| Formula | Space group | System | Functional | Remark | Result |
|---|---|---|---|---|---|
| monoclinic HfO2 | P21/c | C on O's site next to interstitial H, on the O site with 3 Hf neighbours at a mean 2.08 Å, net spin 0 μB at charge +1 and 1 μB at charge 0 | DD-r2SCAN | it has rearranged away from the named sites; one charge is never the lowest (negative U) | ε(+/0) − Ev 3.41 eV; Ec − ε(+/0) 3.17 eV |
| As2Se3 | C2/m | Cl_i defect | HSE06 | a lower state may be missing; not converged with the cell's size; this method missed its lab check | ε(+/-) − Ev 0.62 eV; Ec − ε(+/-) 0.40 eV |
| GeSi3 | P-4m2 | Cu_Ge defect, alloy with ordered site occupancies | DD-RSH-CAM | less sure for a partly filled d or f shell; this method missed its lab check | ε(0/-) − Ev 0.45 eV; Ec − ε(0/-) 0.44 eV |
| ferroelectric LiNbO3 | R3c | In on Nb's site | HSE06 | the host's gap is unsure | ε(+/2-) − Ev 1.40 eV; Ec − ε(+/2-) 3.83 eV |
| In4AsP3 | P-43m | Ru_i defect, alloy with ordered site occupancies | DD-RSH-CAM | a lower state may be missing; less sure for a partly filled d or f shell; a charge may not be stable; this method missed its lab check | ε(2+/+) − Ev 0.22 eV; Ec − ε(2+/+) 0.95 eV |
| α-quartz SiO2 | P3221 | Mg on Si's site, net spin 1 μB at charge +1 and 0 μB at charge 0 | HSE06 | it has rearranged away from the named sites; the same atoms are lower as another defect | ε(+/0) − Ev 1.18 eV; Ec − ε(+/0) 6.64 eV |
| β-Ga2O3 | C2/m | Pt_Ga defect, 4i Wyckoff site, 6 O neighbours, mean distance 2.00 Å | r2SCAN with HSE06 band edges | spin-orbit coupling matters here, and is left out; less sure for a partly filled d or f shell; the carriers may be the host's own; a charge may not be stable; the host's gap may be too narrow | ε(2+/+) − Ev 0.55 eV; Ec − ε(2+/+) 3.64 eV |
| HfZrO4 | P-1 | Ge_Zr defect, alloy with ordered site occupancies | DD-RSH-CAM | the carriers may be the host's own; a charge may not be stable | ε(2+/0) − Ev 1.68 eV; Ec − ε(2+/0) 4.84 eV |
| α-Si3N4 | - | As_i defect | DD-RSH-CAM | a lower state may be missing; this method missed its lab check | ε(0/-) − Ev 4.11 eV; Ec − ε(0/-) 3.14 eV |
| 2H-WSe2 | - | Zr_W defect | DD-RSH-CAM | less sure for a partly filled d or f shell | ε(-/2-) − Ev 0.75 eV; Ec − ε(-/2-) 0.76 eV |
| monoclinic ZrO2 | P21/c | Te on O's site, in its lowest form at each charge | r2SCAN | not checked against measurements | ε(0/-) − Ev 4.08 eV; pressure coefficient of ε(0/-1) − EV 16 meV/GPa; d[EC − ε(0/-1)]/dP -16 meV/GPa |
| wurtzite ZnO | - | substitutional vanadium impurity at the zinc site | DD-RSH-CAM | less sure for a partly filled d or f shell; the host's gap may be too wide; this method missed its lab check | ε(3+/2+) − Ev 1.08 eV; Ec − ε(3+/2+) 2.86 eV; ε(2+/+) − Ev 1.85 eV; Ec − ε(2+/+) 2.09 eV |
| P on Se's site in free-standing monolayer WSSe (Janus 2H) | - | - | HSE06 | depends on the cell's size; such values missed their lab check | ε(+/0) − Ev -0.24 eV; Ec − ε(+/0) 2.47 eV; absolute (+1/0) transition level (vacuum level = 0) -6.05 eV |
| 3R-MoS2 | R3m | Al_i defect | r2SCAN+rVV10 with HSE06 band edges + a hydrogenic model with r2SCAN's band mass | a lower state may be missing | ε(+/0) − Ev 1.35 eV; Ec − ε(+/0) 0.08 eV |
| wurtzite GaN | P63mc | As on N's site | DD-RSH-CAM | a charge may not be stable | ε(3+/+) − Ev 0.26 eV; Ec − ε(3+/+) 3.37 eV |
| h-BN | - | W_i defect | r2SCAN+rVV10 with HSE06 band edges | a lower state may be missing; spin-orbit coupling matters here, and is left out; less sure for a partly filled d or f shell; an unsure finite-size correction; the host's gap may be too narrow | ε(2+/+) − Ev 1.22 eV; Ec − ε(2+/+) 4.30 eV |
| InGaZnO4 | P2/m | V_O-V_O complex, cation-ordered cell, minimum-energy defect configuration for every charge state | r2SCAN | its two charges lie on unlike sites or axes; one charge would lose its carrier to a band; not checked against measurements | ε(2+/0) − Ev 1.84 eV; pressure coefficient of ε(+2/0) − EV -57 meV/GPa; d[EC − ε(+2/0)]/dP 77 meV/GPa |
| bixbyite In2O3 | Ia-3 | vacancy of O next to interstitial H, net spin 0 μB at charge +3 and 1 μB at charge +2 | HISS | one charge is never the lowest (negative U); the pair isn't bound at some charges; this method missed its lab check | ε(3+/2+) − Ev 2.97 eV; Ec − ε(3+/2+) 0.58 eV |
| single interstitial Mo atom in a-HfAl2O5 | - | ground-state site in each structural model, averaged over models | r2SCAN | not checked against measurements; a learned potential made the glass | ε(5+/3+) − Ev 1.66 eV; ε(3+/2+) − Ev 2.70 eV; ε(2+/0) − Ev 3.37 eV |
| α-Al2O3 | R-3c | C_i defect, N↑ − N↓ equivalent to 0 μB at q = 0 and 1 μB at q = -1 | r2SCAN | this method missed its lab check | ε(0/-) − Ev 4.03 eV; Ec − ε(0/-) 3.12 eV |
| adatom of Au on free-standing puckered monolayer SnSe | - | - | HSE06 | one charge is never the lowest in HSE06 (negative U); such values missed their lab check | ε(+/0) − Ev 1.12 eV; Ec − ε(+/0) 0.48 eV; absolute (+1/0) transition level (vacuum level = 0) -3.65 eV; ε(0/-) − Ev 0.83 eV; Ec − ε(0/-) 0.77 eV; absolute (0/-1) transition level (vacuum level = 0) -3.95 eV |
| B-Ta2O5 | - | In_Ta defect | r2SCAN with HSE06 band edges + a polaron self-interaction correction | the host's gap is unsure; the carriers probably lie mostly on the host's atoms | ε(-/2-) − Ev 1.26 eV; Ec − ε(-/2-) 3.48 eV |
| wurtzite AlN | P63mc | Ar_i defect | G0W0 from r2SCAN + r2SCAN relaxation energies | the carriers may be the host's own; a lower state may be missing; not converged with the cell's size; the host's gap may be too narrow; not checked against measurements | ε(+/0) − Ev 1.81 eV |
| complex of W_S and an adjacent in-plane V_S in a free-standing 2H-phase WS2 monolayer | - | - | r2SCAN+rVV10 | such values missed their lab check | ε(+/0) − Ev 0.34 eV; Ec − ε(+/0) 1.63 eV; absolute (+1/0) transition level (vacuum level = 0) -5.61 eV; ε(0/-) − Ev 1.63 eV; Ec − ε(0/-) 0.34 eV; absolute (0/-1) transition level (vacuum level = 0) -4.32 eV |
| Cu2O | Pn-3m | Bi on Cu's site | G0W0 from r2SCAN + r2SCAN relaxation energies | spin-orbit coupling matters here, and is left out; not converged with the cell's size; not checked against measurements | ε(2+/+) − Ev 0.04 eV |
| zinc-blende AlAs | F-43m | Sr on Al's site | HSE06 | not checked against measurements | ε(0/-) − Ev 0.80 eV; Ec − ε(0/-) 1.29 eV |
| cubic diamond (C) | - | Ru_C defect, global-minimum configuration found for each charge state | HSE06 | - | ε(+/0) − Ev 0.07 eV; pressure coefficient of ε(+1/0) − EV -1 meV/GPa; d[EC − ε(+1/0)]/dP 6 meV/GPa |
| (O2)_S defect in isolated 1L 1T-SnS2 | - | - | HSE06 | such values missed their lab check | ε(2+/0) − Ev 0.57 eV; Ec − ε(2+/0) 1.95 eV; absolute (+2/0) transition level (vacuum level = 0) -6.87 eV |
| Pb2ZrTiO6 | R3m | Cr_Zr defect | r2SCAN with HSE06 band edges | less sure for a partly filled d or f shell; a charge may not be stable; the host's gap is unsure; this method missed its lab check | ε(2+/+) − Ev 1.18 eV; Ec − ε(2+/+) 2.70 eV; ε(+/0) − Ev 1.24 eV; Ec − ε(+/0) 2.64 eV; ε(0/-) − Ev 1.36 eV; Ec − ε(0/-) 2.52 eV |
| B4C | Cm | P_i defect | G0W0 from r2SCAN + r2SCAN relaxation energies | a lower state may be missing; the host's gap may be too narrow; not converged with the cell's size; not checked against measurements | ε(0/-) − Ev 2.06 eV |
| wurtzite CdSe | P63mc | Ge on Se's site | r2SCAN+rVV10 with HSE06 band edges | spin-orbit coupling matters here, and is left out; may be too deep | ε(2+/0) − Ev 0.71 eV; Ec − ε(2+/0) 0.88 eV |
| YAl3N4 | Cm | Ru_Y defect, alloy with ordered site occupancies | HSE06 | less sure for a partly filled d or f shell; a charge may not be stable; the carriers may be the host's own; the host's gap may be too narrow | ε(3+/2+) − Ev 0.01 eV; Ec − ε(3+/2+) 3.73 eV |